First-principles data

| compound | space group | method | result |
|---|---|---|---|
| MgIn4SnS8 | R3m, rhombohedral | r²SCAN | real part of the relative permittivity at 633 nm 7.5; imaginary relative permittivity (2nk) at 633 nm 0.80 |
| Sc6SiTe2 | Pnma | r²SCAN | density of electronic states at εF 0.58 per eV per atom |
| Ho5Ni2Bi | I4/mcm, tetragonal | r²SCAN | volume 24 Å³/atom |
| Gd2Cu(SeO3)4 | P21/c | r2SCAN shifted to the HSE06 gap | lowest photon energy with direct absorption coefficient α_dir ≥ 1 μm⁻¹ 4.14 eV; calculated onset–gap separation (E_onset − E_gap) 0.28 eV; lowest photon energy with direct absorption coefficient α_dir ≥ 10 μm⁻¹ 5.65 eV; α_dir(589 nm) 0.00 per μm; ideal solar cell efficiency η (thickness L = 0.5 μm, direct absorption) 0.0 % |
| Hf2Pt4Zn3 | C2/m, monoclinic | r²SCAN | unscreened Drude ħω_p 4.09 eV; minimum unscreened ħω_p over polarizations 2.83 eV; energy of the lowest plasmon mode 15.09 eV; total solar absorptance of an opaque surface 44 %; visible light transmittance of a 10 nm film 22 %; hyperbolic spectral bandwidth Δ(ħω) 0.00 eV |
| Y3Cu4Au2 | C2/m, monoclinic | r²SCAN | Bader partial charge averaged over Y sites 1.75 e; Bader partial charge averaged over Cu sites -0.60 e; Bader partial charge averaged over Au sites -1.41 e |
| CrV(P2O7)2 | P1, triclinic | r2SCAN+U | Bader partial charge averaged over Cr sites 2.04 e; Bader partial charge averaged over V sites 2.50 e; Bader partial charge averaged over P sites 3.89 e; Bader partial charge averaged over O sites -1.44 e |
| BaGe2Br6 | C2/m, monoclinic | r2SCAN+rVV10 | in-plane electron effective mass 0.18 m_0; electron density-of-states effective mass 2.7 m_0; effective density of states at the conduction band edge at 300 K 1.1e+20 cm^-3; splitting between the lowest and second-lowest conduction bands 0.18 eV; hole effective mass mp* 0.39 m_0; in-plane mh* 0.26 m_0 |
| K2PbP4O12 | I-4, tetragonal | r²SCAN | C16 -4.1 GPa |
| Ti2VIr | P4_2/mmc, tetragonal | r²SCAN | ΔHf -0.6 eV/atom |
| RbPrHP3O10 | P-1, triclinic | r2SCAN shifted to the HSE06 gap | long-wavelength refractive index 1.60; optical permittivity ε_opt 2.56; refractive index at 589 nm 1.61; optical birefringence (λ → ∞) 0.022; double refraction for 589 nm light 0.022; reciprocal dispersive power 75 |
| hP6-tungsten diboride | - | r²SCAN | C11 611 GPa; C12 173 GPa; C13 100 GPa; C33 977 GPa; C44 291 GPa |
| Ba6P3N | R-3, rhombohedral | r2SCAN+rVV10 | average electron effective mass 0.36 m_0 |
| BaMg3Ga2 | Immm, orthorhombic | r²SCAN | volume 25 Å³/atom |
| Tl2BaPaF8 | I-4m2 | r²SCAN | Pa-site μ_spin magnitude (incl. SOC) 0.70 Bohr magnetons; total spin magnetic moment with spin-orbit coupling 0.84 μB per formula unit |
| UNpZr2N4 | P2/m, monoclinic | r²SCAN | volume 13 Å³/atom |
| BaTiF6 (barium fluorotitanate) | R-3, rhombohedral | r²SCAN | energy above the convex hull 59 meV/atom; cohesion energy 5.41 eV/atom; density ρ 3.82 g/cm³ |
| K2TeOF4 | Cmcm, orthorhombic | r2SCAN shifted to the HSE06 gap | long-wavelength refractive index 1.57; optical permittivity ε_opt 2.46; refractive index at 589 nm 1.58; optical birefringence (λ → ∞) 0.023; double refraction for 589 nm light 0.023; reciprocal dispersive power 47 |
| Ag2HfF6 | P-62m, hexagonal | r²SCAN | electron density-of-states effective mass 0.55 m_0; effective density of states at the conduction band edge at 300 K 1e+19 cm^-3; splitting between the lowest and second-lowest conduction bands 3.24 eV; hole effective mass mp* 12 m_0; hole DOS effective mass 31 m_0; valence band effective density of states Nv at 300 K 4.2e+21 cm^-3 |
| HfTa2 | P63/mmc | r²SCAN | modulus of rigidity (G) 30.9 GPa; Young's modulus of elasticity 87.3 GPa; ν 0.41; density ρ 15.2 g/cm³; bulk modulus B 163 GPa; universal anisotropy factor AU 0.38 |
| Sc2HfZr3N6 | C2/m, monoclinic | r²SCAN | reflectance trough wavelength 450 nm; reflectivity at the dip 7 % |
| NiPtSb4 | P2/m | r²SCAN | N(EF) including spin-orbit coupling 0.31 per eV per atom |
| La2ScSb2 | P4/mbm, tetragonal | r2SCAN+rVV10 | ΔHf -1.1 eV/atom |
| LaRuCu | Imma, orthorhombic | r²SCAN | incompressibility 117 GPa |